DFT results

Calculations on the (310) surface of Mg3InN in Pm-3m with r²SCAN yield a γ_surf of 0.96 J m⁻².
Calculations on a (1 1 1)-oriented strontium nitride surface in Ia3̄ with r²SCAN yield a γ_surf of 0.58 J m⁻².
With r²SCAN, we obtain for a (1 1 0)-oriented SrMg₃O₄ surface in Pm3̄m a γ_surf of 0.21 J m⁻².
With GGA-PBEsol, we obtain for the (014) surface of Ti4Ge3Si in P21/m a γ_surf of 1.41 J m⁻².
With r²SCAN, we obtain for a (0 0 1)-oriented Sm₂Pd₅Cu₅ surface in Cmmm a γ_surf of 1.56 J m⁻².
With r²SCAN, we obtain for a (1 2 1)-oriented samarium scandate surface in Pnma a γ_surf of 1.37 J m⁻².
With r²SCAN, we obtain for a (0 0 1)-oriented Mg₂Ir surface in I4/mmm a γ_surf of 0.61 J m⁻².
With r²SCAN, we obtain for a (1 3 0)-oriented V₃GaN surface in Cmcm a γ_surf of 1.78 J m⁻².
With r²SCAN, we obtain for a (0001)-oriented Ti₃MnCo₄ surface in R3̄m a γ_surf of 2.76 J m⁻².
With r²SCAN, we obtain for the (11-20) surface of Hf3Rh4 in R-3 a γ_surf of 2.06 J m⁻².
With r²SCAN+rVV10, we obtain for a (011̄1)-oriented Hf₂(CN₂)N₂ surface in P3̄m1 a γ_surf of 1.22 J m⁻².
With r²SCAN, we obtain for the (11-23) surface of La2Pt3Si in R-3m a γ_surf of 0.99 J m⁻².